Computed values

beta-silicon nitride, Ag incorporated on the Si sublattice, charge -1, spin 1, about Cs symmetry by PBEsol on HSE06 geometries → net unpaired spin on all silver atoms combined 0.58 electrons, net unpaired spin on all nitrogen atoms combined 1.33 electrons, net unpaired spin on all silicon atoms combined 0.09 electrons